DFT results

- monoclinic Ag2Al2SeS3 (space group No. 5): MACE-MPA-0 (machine-learned potential) (remark: without LO-TO splitting) highest optical phonon frequency at Γ 406 1/cm
- orthorhombic ordered Ta0.5Nb1.5Ni (space group No. 38), -2.4% biaxial strain in the (100) plane: DFT (PBEsol) (remark: without LO-TO splitting) highest optical phonon frequency at Γ 267 1/cm
- rhombohedral CdO (cadmium oxide) (space group No. 160): MACE-MPA-0 (machine-learned potential) formation energy per atom -1.14 eV/atom; vs measured: CdO (monteponite, Fm-3m): formation enthalpy = -258.2 kJ/mol
- rhombohedral CGe2Si2 (space group No. 160): DFT (PBEsol) lowest optical phonon frequency at Γ (imaginary shown as negative) 52.96 1/cm
- cubic Cu6In2N (space group No. 225): AM05 (remark: doubtful) density of states within about 0.2 eV of the Fermi energy 0.476 states/eV per atom
- AcLaTl2SeS3 (space group Pm): MACE-MPA-0 (machine-learned potential) speed of sound (shear waves, polycrystal) 1.667 km s⁻¹, θ_D^el 174.4 K
- rhombohedral ZnGaPS (space group No. 160): mBJ calculated energy gap 2.93 eV
- cubic ZrSiO4 (zirconium silicate) (space group No. 216), on the lattice of TiSiO4: r²SCANh calculated direct gap E_g,dir 6.307 eV
- Hf2Ta3Pt (space group R-3m): HSEsol density of states within about 0.2 eV of the Fermi energy 0.560 states/eV per atom
- orthorhombic TaMo2 (space group No. 63): EAM (force field) V/N 16.3 A^3/atom
- rhombohedral CdSn4S2Se3 (space group No. 160): r2SCAN meta-GGA (remark: without LO-TO splitting) highest optical phonon frequency at Γ 315 1/cm
- LaYIrPd (space group F-43m): OFR2 formation energy per atom -0.77 eV/atom
- triclinic MgCd2S2Se (space group No. 1): r2SCAN meta-GGA formation energy per atom -1.00 eV/atom
- trigonal BaMgCu2Si2 (space group No. 164): r2SCAN meta-GGA (remark: doubtful: two programs disagree under PBEsol) out-of-plane (c-axis) ρλ product 19.60 10⁻¹⁶ Ω m²
- tetragonal TiPt2Cu (space group No. 139): r²SCAN+SOC V/N 14.2 A^3/atom
- rhombohedral RaPbSe2 (space group No. 166): r2SCAN meta-GGA (remark: without LO-TO splitting) highest optical phonon frequency at Γ 140 1/cm
- monoclinic ScAg3As2O8 (space group No. 12), at 8 GPa: SevenNet-0 (machine-learned potential) V/N 12.9 A^3/atom
- hexagonal AgTi5 (space group No. 187): r²SCAN-L formation energy per atom 0.06 eV/atom
- Zn2FeH6 (space group Fm-3m): DFT (PBEsol) static dielectric constant 89.3
- orthorhombic ordered TiGa0.5Al1.5 (space group No. 65): HSE06 hybrid DFT (remark: doubtful: it includes the strain energy of another functional's geometry) formation energy per atom -0.49 eV/atom
- monoclinic As2Se3 (arsenic triselenide) (space group No. 12), -1.5% uniaxial strain along [100]: PET-OMat-S+D3(BJ) (machine-learned potential) strain energy 0.703 meV per atom, uniaxial stress (tension positive) -0.689 GPa
- tetragonal Zn2GeO4 (zinc germanate) (space group No. 121): AM05 formation energy per atom -1.47 eV/atom
- tetragonal MnCoAl4 (space group No. 123): DFT (PBEsol) a-axis lattice constant 3.015 Å, cell parameter along the c axis 8.427 Å, ρ 4.808 g cm⁻³, mean nearest-neighbour (NN) spacing 2.495 Å, average distance from Co to its 8 nearest neighbors 2.498 Å
- tetragonal MgCdGe2As4 (space group No. 82): PBE0 V/N 24.9 A^3/atom